{"compound": "melt-quenched amorphous HfYAlLaON (21.9 at.% Hf, 10 at.% Y, 3.3 at.% Al, 1.9 at.% La, 55.3 at.% O and 7.5 at.% N)", "method": "r²SCAN", "remark": "a learned potential made the glass", "static dielectric constant ε0": 19.945}
{"compound": "melt-quenched amorphous Ge16Sb16Se68", "method": "r²SCAN", "remark": "a learned potential made the glass", "static dielectric constant ε0": 12.846}
{"compound": "melt-quenched amorphous 19Nb2O5–10.7BaO–70.2TeO2 (mol%)", "method": "r²SCAN", "remark": "a learned potential made the glass", "static dielectric constant ε0": 22.697}
{"compound": "melt-quenched amorphous 55.2Al2O3–17.2B2O3–27.6TiO2 (mol%)", "method": "r²SCAN", "remark": "a learned potential made the glass", "static dielectric constant ε0": 9.217}
{"compound": "melt-quenched amorphous 57.1SiO2–33BaO–9.9B2O3 (mol%)", "method": "r²SCAN", "remark": "a learned potential made the glass", "static dielectric constant ε0": 7.386}
{"compound": "amorphous Ge31Te50S19", "method": "r²SCAN", "remark": "a learned potential made the glass", "static dielectric constant ε0": 19.717}
{"compound": "melt-quenched amorphous 90.1SiO2–6B2O3–3.8Al2O3 (mol%)", "method": "r²SCAN", "remark": "a learned potential made the glass", "static dielectric constant ε0": 3.942}
{"compound": "melt-quenched amorphous Si0.65Al0.3Ca0.05O0.686N0.743", "method": "r²SCAN", "remark": "a learned potential made the glass", "static dielectric constant ε0": 8.311}
{"compound": "melt-quenched amorphous As31Ge7Se62", "method": "r²SCAN", "remark": "a learned potential made the glass", "static dielectric constant ε0": 9.722}
{"compound": "melt-quenched amorphous 50.8In2O3–18.6Al2O3–30.5SnO2 (mol%)", "method": "r²SCAN", "remark": "a learned potential made the glass", "static dielectric constant ε0": 15.107}
{"compound": "melt-quenched amorphous Si0.62Sr0.25B0.13O0.86N0.55", "method": "r²SCAN", "remark": "a learned potential made the glass", "static dielectric constant ε0": 8.771}
{"compound": "amorphous Hf53Ta30Ti17 oxide", "method": "r²SCAN", "remark": "a learned potential made the glass", "static dielectric constant ε0": 21.332}
{"compound": "melt-quenched amorphous 77.3HfO2–22.7Y2O3 (mol%)", "method": "r²SCAN", "remark": "a learned potential made the glass", "static dielectric constant ε0": 19.951}
{"compound": "melt-quenched amorphous In13Se87", "method": "r²SCAN", "remark": "a learned potential made the glass", "static dielectric constant ε0": 12.423}
{"compound": "melt-quenched amorphous B43H30N27 (mass density 2.489 g cm⁻³)", "method": "r²SCAN", "remark": "a learned potential made the glass", "static dielectric constant ε0": 7.979}
{"compound": "melt-quenched amorphous LaAlON (21.9 at.% La, 20.2 at.% Al, 47.5 at.% O and 10.4 at.% N)", "method": "r²SCAN", "remark": "a learned potential made the glass", "static dielectric constant ε0": 18.100}
{"compound": "melt-quenched amorphous 74.6SnO2–17.3ZnO–8.1Ga2O3 (mol%)", "method": "r²SCAN", "remark": "a learned potential made the glass", "static dielectric constant ε0": 14.067}
{"compound": "melt-quenched amorphous 80.2ZrO2–7Al2O3–12.8SiO2 (mol%)", "method": "r²SCAN", "remark": "a learned potential made the glass", "static dielectric constant ε0": 19.306}
{"compound": "melt-quenched amorphous As16Ge14Se70", "method": "r²SCAN", "remark": "a learned potential made the glass", "static dielectric constant ε0": 9.348}
{"compound": "melt-quenched amorphous 46.1HfO2–28.3BaO–20.9SiO2–4.7Al2O3 (mol%)", "method": "r²SCAN", "remark": "a learned potential made the glass", "static dielectric constant ε0": 12.348}
{"compound": "amorphous Hf39Zr33Al28 oxide", "method": "r²SCAN", "remark": "a learned potential made the glass", "static dielectric constant ε0": 17.570}
{"compound": "amorphous In49Sn36Ga15 oxide", "method": "r²SCAN", "remark": "a learned potential made the glass", "static dielectric constant ε0": 17.167}
{"compound": "melt-quenched amorphous Sb5Se72Te23", "method": "r²SCAN", "remark": "a learned potential made the glass", "static dielectric constant ε0": 19.185}
{"compound": "amorphous Al45B25Ba21Si9 oxide", "method": "r²SCAN", "remark": "a learned potential made the glass", "static dielectric constant ε0": 8.382}
{"compound": "melt-quenched amorphous Hf0.92Si0.08O0.839N0.774", "method": "r²SCAN", "remark": "a learned potential made the glass", "static dielectric constant ε0": 24.486}
{"compound": "amorphous As24Ge13Te63", "method": "r²SCAN", "remark": "a learned potential made the glass", "static dielectric constant ε0": 21.276}
{"compound": "melt-quenched amorphous As50S50", "method": "r²SCAN", "remark": "a learned potential made the glass", "static dielectric constant ε0": 8.519}
{"compound": "melt-quenched amorphous 43.9Ta2O5–48.9SiO2–7.2HfO2 (mol%)", "method": "r²SCAN", "remark": "a learned potential made the glass", "static dielectric constant ε0": 12.167}
{"compound": "amorphous Sn75Zn25 oxide", "method": "r²SCAN", "remark": "a learned potential made the glass", "static dielectric constant ε0": 15.615}
{"compound": "amorphous In17Te75Se8", "method": "r2SCAN+rVV10", "remark": "a learned potential made the glass", "static dielectric constant ε0": 39.1}
{"compound": "amorphous Si38Se41Te21", "method": "r²SCAN", "remark": "a learned potential made the glass", "static dielectric constant ε0": 7.077}
{"compound": "melt-quenched amorphous Sb15Ge9Te56S20", "method": "r2SCAN+rVV10", "remark": "a learned potential made the glass", "static dielectric constant ε0": 28.1}